crystal; symmetry; functional; result
Y6SbTe3Se2; C2/m; r²SCAN+rVV10; "Y 4d orbital occupancy per atom 2.2; Sb 5s orbital occupancy per atom 1.5; occupied Sb 5s band center relative to the Fermi level -10.24 eV; Sb 5p orbital occupancy per atom 3.9; occupied Sb 5p band center relative to the Fermi level -3.23 eV; Te 5s orbital occupancy per atom 1.6"
hexagonal intermetallic Hf₆ZnIn₂; P6̄2m, #189; DFT (r2SCAN); "In 5p orbital occupancy per atom 2.5; occupied In 5p band center relative to the Fermi level -2.45 eV"
rhombohedral intermetallic Sc₄Rh₂PdAg; R3̄m, #166; DFT (r2SCAN); "Sc 3d orbital occupancy per atom 1.8; occupied Sc 3d band center relative to the Fermi level -2.37 eV; Rh 4d orbital occupancy per atom 8.5; occupied Rh 4d band center relative to the Fermi level -2.68 eV; Pd 4d orbital occupancy per atom 9.3; occupied Pd 4d band center relative to the Fermi level -3.90 eV"
triclinic C₁₆H₁₃FO₃S; P1̄, #2; r²SCAN+rVV10; "C 2p orbital occupancy per atom 2.8; centroid of the occupied C 2p PDOS (E_VBM = 0) -4.66 eV; H 1s orbital occupancy per atom 0.7; centroid of the occupied H 1s PDOS (E_VBM = 0) -5.27 eV; O 2p orbital occupancy per atom 4.6; centroid of the occupied O 2p PDOS (E_VBM = 0) -3.92 eV"
monoclinic TlHgO(PO₄); C2/c, #15; DFT (r2SCAN); "P 3p orbital occupancy per atom 1.1; centroid of the occupied P 3p PDOS (E_VBM = 0) -5.00 eV; O 2p orbital occupancy per atom 5.0; centroid of the occupied O 2p PDOS (E_VBM = 0) -2.83 eV"
tetragonal intermetallic Nb₁₄WGa; P4/mmm, #123; DFT (r2SCAN); "Nb 4d orbital occupancy per atom 4.2; occupied Nb 4d band center relative to the Fermi level -1.78 eV; W 5d orbital occupancy per atom 4.9; occupied W 5d band center relative to the Fermi level -2.05 eV; Ga 4s orbital occupancy per atom 1.1; occupied Ga 4s band center relative to the Fermi level -7.11 eV"
tetragonal Ba₂Pt₄GeAs₃; P4̄m2, #115; DFT (r2SCAN); "Ba 5p orbital occupancy per atom 6.0; occupied Ba 5p band center relative to the Fermi level -13.16 eV; Pt 5d orbital occupancy per atom 9.1; occupied Pt 5d band center relative to the Fermi level -3.47 eV; Ge 4s orbital occupancy per atom 1.6; occupied Ge 4s band center relative to the Fermi level -8.57 eV"
monoclinic NH₄Sm(C₂O₄)(SO₄)·H₂O; P2₁/c, #14; r²SCAN+rVV10; "N 2p orbital occupancy per atom 4.2; centroid of the occupied N 2p PDOS (E_VBM = 0) -7.00 eV; H 1s orbital occupancy per atom 0.4; centroid of the occupied H 1s PDOS (E_VBM = 0) -7.14 eV; Sm 5d orbital occupancy per atom 1.2; centroid of the occupied Sm 5d PDOS (E_VBM = 0) -4.01 eV"
orthorhombic strontium indium rhodium oxide (Sr₂InRhO₅); Cmc2₁, #36; DFT (r2SCAN); "O 2p orbital occupancy per atom 5.1; centroid of the occupied O 2p PDOS (E_VBM = 0) -3.15 eV"
rhombohedral calcium uranium molybdenum oxide (Ca₂UMoO₆); R3, #146; r²SCAN+U; "O 2p orbital occupancy per atom 4.9; centroid of the occupied O 2p PDOS (E_VBM = 0) -3.47 eV"
Ir6Zn5Sn; Immm; DFT (r2SCAN); "Ir 5d orbital occupancy per atom 8.4; occupied Ir 5d band center relative to the Fermi level -2.45 eV; Zn 3d orbital occupancy per atom 10; occupied Zn 3d band center relative to the Fermi level -6.92 eV; Sn 5s orbital occupancy per atom 1.3; occupied Sn 5s band center relative to the Fermi level -9.01 eV"
monoclinic calcium titanium oxide (Ca₄Ti₄O₁₁); Pm, #6; r²SCAN+U; "Ti 3d orbital occupancy per atom 2.0; centroid of the occupied Ti 3d PDOS (E_VBM = 0) -5.20 eV; O 2p orbital occupancy per atom 5.1; centroid of the occupied O 2p PDOS (E_VBM = 0) -4.83 eV"
monoclinic ZnCr₃O(PO₄)₃; P2₁/m, #11; r²SCAN+U; "Zn 3d orbital occupancy per atom 10; centroid of the occupied Zn 3d PDOS (E_VBM = 0) -6.67 eV; Cr 3d orbital occupancy per atom 4.0; centroid of the occupied Cr 3d PDOS (E_VBM = 0) -2.91 eV; P 3p orbital occupancy per atom 1.0; centroid of the occupied P 3p PDOS (E_VBM = 0) -6.83 eV"
rhombohedral magnesium cobalt boride (Mg₃Co₇B₂); R3̄m, #166; DFT (r2SCAN); "Co 3d orbital occupancy per atom 7.8; occupied Co 3d band center relative to the Fermi level -2.70 eV; B 2p orbital occupancy per atom 2.9; occupied B 2p band center relative to the Fermi level -4.43 eV"
Sc4Mg3Ag2; C2/m; DFT (r2SCAN); "Sc 3d orbital occupancy per atom 2.0; occupied Sc 3d band center relative to the Fermi level -1.01 eV; Ag 4d orbital occupancy per atom 9.8; occupied Ag 4d band center relative to the Fermi level -5.25 eV"
cubic francium ytterbium silver chloride (Fr₂YbAgCl₆); Fm3̄m, #225; r²SCAN+rVV10; "Ag 4d orbital occupancy per atom 9.8; centroid of the occupied Ag 4d PDOS (E_VBM = 0) -1.76 eV; Yb 5d orbital occupancy per atom 1.9; Yb 4f orbital occupancy per atom 13.2; centroid of the occupied Yb 4f PDOS (E_VBM = 0) -1.66 eV; Cl 3p orbital occupancy per atom 5.6"
monoclinic uranium titanium fluoride (UTiF₇); P2₁, #4; r²SCAN+U; "F 2p orbital occupancy per atom 5.5; centroid of the occupied F 2p PDOS (E_VBM = 0) -5.68 eV"
PdCrTaO6; P42nm; r²SCAN+U; "O 2p orbital occupancy per atom 4.9; centroid of the occupied O 2p PDOS (E_VBM = 0) -3.63 eV"
rhombohedral Ac₂H₄Te; R3̄m, #166; DFT (r2SCAN); "Ac 6d orbital occupancy per atom 1.9; Ac 5f orbital occupancy per atom 0.4; centroid of the occupied Ac 5f PDOS (E_VBM = 0) -1.55 eV; H 1s orbital occupancy per atom 1.1; centroid of the occupied H 1s PDOS (E_VBM = 0) -2.12 eV; Te 5s orbital occupancy per atom 1.6"
AuCu3-type YbTl₃; -; DFT (r2SCAN); "Tl 6p orbital occupancy per atom 1.7; occupied Tl 6p band center relative to the Fermi level -2.72 eV"
AcMg2TaN4; Pmn21; DFT (r2SCAN); "Ac 6d orbital occupancy per atom 1.6; centroid of the occupied Ac 6d PDOS (E_VBM = 0) -2.41 eV; Ac 5f orbital occupancy per atom 0.5; centroid of the occupied Ac 5f PDOS (E_VBM = 0) -2.00 eV; Ta 5d orbital occupancy per atom 3.0; centroid of the occupied Ta 5d PDOS (E_VBM = 0) -2.79 eV"
rhombohedral ordered SnTe₀.₅Se₀.₅; R3m, #160; r²SCAN+rVV10; "Sn 5s orbital occupancy per atom 1.9; occupied Sn 5s band center relative to the Fermi level -6.62 eV; Sn 5p orbital occupancy per atom 1.9; Te 5s orbital occupancy per atom 1.8; occupied Te 5s band center relative to the Fermi level -11.64 eV; Te 5p orbital occupancy per atom 4.3"
quadruple perovskite DyCu3Fe4O12; Im-3; r²SCAN+U; "O 2p orbital occupancy per atom 5.0; centroid of the occupied O 2p PDOS (E_VBM = 0) -3.04 eV"
orthorhombic potassium silver niobium selenide (KAg₂NbSe₄); Ama2, #40; r²SCAN+rVV10; "K 3p orbital occupancy per atom 6.0; centroid of the occupied K 3p PDOS (E_VBM = 0) -14.15 eV; Ag 4d orbital occupancy per atom 9.7; centroid of the occupied Ag 4d PDOS (E_VBM = 0) -3.93 eV; Nb 4d orbital occupancy per atom 4.1; centroid of the occupied Nb 4d PDOS (E_VBM = 0) -2.90 eV"
triclinic barium zinc fluoride (Ba₂Zn₇F₁₈); P1̄, #2; DFT (r2SCAN); "Ba 5p orbital occupancy per atom 6.0; centroid of the occupied Ba 5p PDOS (E_VBM = 0) -9.51 eV; Zn 3d orbital occupancy per atom 10; centroid of the occupied Zn 3d PDOS (E_VBM = 0) -2.90 eV; F 2p orbital occupancy per atom 5.8; centroid of the occupied F 2p PDOS (E_VBM = 0) -2.63 eV"
cubic intermetallic La₃Ni₄Ga₄; I4̄3m, #217; DFT (r2SCAN); "Ga 4s orbital occupancy per atom 1.2; occupied Ga 4s band center relative to the Fermi level -6.51 eV; Ga 4p orbital occupancy per atom 2.2; occupied Ga 4p band center relative to the Fermi level -2.34 eV"
monoclinic intermetallic Ca₃Mg₃Zn; P2₁/m, #11; DFT (r2SCAN); "Zn 3d orbital occupancy per atom 10; occupied Zn 3d band center relative to the Fermi level -7.16 eV"
triclinic intermetallic Ti₆Nb₂Pd; P1̄, #2; DFT (r2SCAN); "Ti 3d orbital occupancy per atom 2.9; occupied Ti 3d band center relative to the Fermi level -1.21 eV; Nb 4d orbital occupancy per atom 4.6; occupied Nb 4d band center relative to the Fermi level -1.58 eV; Pd 4d orbital occupancy per atom 9.2; occupied Pd 4d band center relative to the Fermi level -3.93 eV"
tetragonal intermetallic SrIn₄Ga₃; P4/mmm, #123; DFT (r2SCAN); "In 5s orbital occupancy per atom 1.1; occupied In 5s band center relative to the Fermi level -5.57 eV; In 5p orbital occupancy per atom 1.9; occupied In 5p band center relative to the Fermi level -3.72 eV; Ga 4s orbital occupancy per atom 1.1; occupied Ga 4s band center relative to the Fermi level -6.77 eV"
tetragonal titanium manganese antimonide (Ti₅MnSb₂); I4/mcm, #140; DFT (r2SCAN); "Sb 5p orbital occupancy per atom 3.8; occupied Sb 5p band center relative to the Fermi level -3.86 eV"
tetragonal FeON; I4/mmm, #139; DFT (r2SCAN); "Fe 3d orbital occupancy per atom 6.0; centroid of the occupied Fe 3d PDOS (E_VBM = 0) -4.05 eV; O 2p orbital occupancy per atom 5.2; centroid of the occupied O 2p PDOS (E_VBM = 0) -4.78 eV; N 2p orbital occupancy per atom 3.2; centroid of the occupied N 2p PDOS (E_VBM = 0) -7.20 eV"
rhombohedral calcium gold antimonide (Ca₂Au₁₅Sb₂); R3̄m, #166; DFT (r2SCAN); "Au 5d orbital occupancy per atom 9.8; occupied Au 5d band center relative to the Fermi level -4.48 eV; Sb 5s orbital occupancy per atom 1.9; occupied Sb 5s band center relative to the Fermi level -9.47 eV; Sb 5p orbital occupancy per atom 3.5; occupied Sb 5p band center relative to the Fermi level -3.61 eV"